Simulation summary

Within r2SCAN on HSE06 geometries, substitutional Ge on the Y site neighboring a vacancy on the O sublattice (Ge_{Y}–V_{O}) in cubic Y2O3 (No. 206) (charge state 0, total spin 1/2, Y site with CN = 6 (avg. Y–O 2.28 Å), point group ≈ C1) (remark: this charge is never the stable one) is found to have a total spin-up minus spin-down population of the Ge atoms of 0.38 electrons, a total spin-up minus spin-down population of the O atoms of 0.29 electrons and a total spin-up minus spin-down population of the Y atoms of 0.32 electrons. Within HSE06, substitutional Sb on the Ge site neighboring a vacancy on the Ge sublattice (Sb_{Ge}–V_{Ge}) in rutile GeO2 (No. 136) (-2 charge state, S = 1/2, symmetry close to C1) is found to have a total spin-up minus spin-down population of the Ge atoms of -0.02 electrons, a total spin-up minus spin-down population of the O atoms of 1.02 electrons and a total spin-up minus spin-down population of the Sb atoms of 0.00 electrons.